PET-OMat-S (machine-learned potential) run on Fe2Ni in C2/m, (100) surface, 12.3 Å film finished: surface energy = 2.06 J/m2
DFT (PBEsol) run on Pd1 Pt1 Se4 in P21/c, no. 14, (010) face, thickness t = 11.6 Å finished: surface energy = 0.74 J/m2
PBEsol+D3(BJ) run on corundum-type In2O3 in R-3c, (0001) surface, 9.7 Å film (remark: doubtful: it includes the strain energy of another functional's geometry) finished: surface energy = 1.52 J/m2
MEAM (force field) run on Co3 Cu1 in I4/mmm, no. 139, (100) face, thickness t = 5.2 Å finished: surface energy = 1.94 J/m2
AM05 run on dhcp lanthanum, (0001) face, thickness t = 15.2 Å finished: surface energy = 0.86 J/m2
MEAM (force field) run on Cu3Au-type Cu3Pt, (111) face, thickness t = 6.5 Å finished: surface energy = 1.39 J/m2
DFT-LDA run on Cd1 Hg1 Se2 in P3m1, no. 156, (11-20) face, thickness t = 4.4 Å (remark: doubtful: it includes the strain energy of another functional's geometry) finished: surface energy = 0.27 J/m2
DFT (PBE) run on cristobalite-type BAsO4 in I-4, (100) surface, 9.0 Å film (remark: doubtful: it includes the strain energy of another functional's geometry) finished: surface energy = 1.37 J/m2
DFT (PBEsol) run on TaW3 in Fm-3m, (110) surface, 9.0 Å film (remark: doubtful: it includes the strain energy of another functional's geometry) finished: surface energy = 3.40 J/m2
DFT-LDA run on C3 N3 Nb1 Ta5 in Amm2, no. 38, (010) face, thickness t = 13.6 Å (remark: doubtful: it includes the strain energy of another functional's geometry) finished: surface energy = 3.68 J/m2
RPBE run on karrooite (magnesium dititanate) in Cmcm, no. 63, (001) face, thickness t = 5.1 Å (remark: doubtful: it includes the strain energy of another functional's geometry) finished: surface energy = 0.98 J/m2
r2SCAN meta-GGA run on Hf1 N4 Nb3 in Imm2, no. 44, (100) face, thickness t = 4.5 Å (remark: doubtful: it includes the strain energy of another functional's geometry) finished: surface energy = 2.61 J/m2
EAM (force field) run on W (tungsten), (111) face, thickness t = 4.6 Å finished: surface energy = 3.35 J/m2; vs experimental value: W (Im-3m): mean surface energy = 2.9 J/m² (crystal-vapor)
SevenNet-l3i5 (machine-learned potential) run on As2 Co1 Ni1 Sr1 in I-4m2, no. 119, (100) face, thickness t = 6.0 Å finished: surface energy = 0.69 J/m2
PET-OMat-S (machine-learned potential) run on Nb1 Re1 Si4 in C2/m, no. 12, (100) face, thickness t = 7.9 Å finished: surface energy = 1.80 J/m2
DFT-LDA run on In1 N2 Sc1 in P4/mmm, no. 123, (110) face, thickness t = 6.9 Å finished: surface energy = 1.26 J/m2
EAM (force field) run on TiW3 in Cmmm, (010) surface, 4.5 Å film finished: surface energy = 2.23 J/m2
DFT (PBE) run on PtSn4 in Ccce, (001) surface, 9.6 Å film (remark: doubtful: it includes the strain energy of another functional's geometry) finished: surface energy = 0.59 J/m2
SevenNet-0+D3(BJ) (machine-learned potential) run on wurtzite cadmium telluride, (10-10) face, thickness t = 4.0 Å finished: surface energy = 0.28 J/m2
PET-OMAD-S (machine-learned potential) run on CdZn2SSe2 in Cm, (010) surface, 4.1 Å film finished: surface energy = 0.32 J/m2
r2SCAN+D4 run on AuSb2 (gold diantimonide) in Pa-3, no. 205, (001) face, thickness t = 13.6 Å (remark: doubtful: it includes the strain energy of another functional's geometry) finished: surface energy = 0.54 J/m2
DFT (PBEsol) run on CuPt-ordered InAlP2 in R3m, (11-20) surface, 8.0 Å film finished: surface energy = 0.77 J/m2
DFT (PBEsol) run on F4 In1 Li1 in Pbcn, no. 60, (010) face, thickness t = 17.6 Å finished: surface energy = 0.62 J/m2
r2SCAN meta-GGA run on alpha-cristobalite germania, (001) face, thickness t = 7.2 Å finished: surface energy = 1.68 J/m2
PET-OMat-S (machine-learned potential) run on Al2 Ga1 P3 in P3m1, no. 156, (11-20) face, thickness t = 9.7 Å finished: surface energy = 0.85 J/m2
DFT (PBE) run on Al2 As1 P1 in R3m, no. 160, (11-20) face, thickness t = 7.9 Å finished: surface energy = 0.76 J/m2
DFT-LDA run on As2 In3 Sb1 in P3m1, no. 156, (11-20) face, thickness t = 4.4 Å (remark: doubtful: it includes the strain energy of another functional's geometry) finished: surface energy = 0.51 J/m2
rigid-ion Morse (force field) run on rock-salt SrO in Fm-3m, (001) surface, 10.3 Å film finished: surface energy = 0.59 J/m2
vdW-DF-cx run on bronze-phase titanium dioxide, (100) face, thickness t = 11.6 Å (remark: doubtful: it includes the strain energy of another functional's geometry) finished: surface energy = 1.73 J/m2; vs experimental value: TiO2 (rutile, P42/mnm): mean surface energy = 2.2 J/m² (surface enthalpy)
CHGNet 0.3.0 (machine-learned potential) run on Mg3 O4 Zn1 in P4/mmm, no. 123, (110) face, thickness t = 10.6 Å finished: surface energy = 0.71 J/m2
WC run on Cd2 Hg3 Te6 Zn1 in Cm, no. 8, (010) face, thickness t = 6.7 Å (remark: doubtful: it includes the strain energy of another functional's geometry) finished: surface energy = 0.26 J/m2
DFT (PBEsol) run on B3 magnesium selenide, (110) face, thickness t = 6.3 Å finished: surface energy = 0.53 J/m2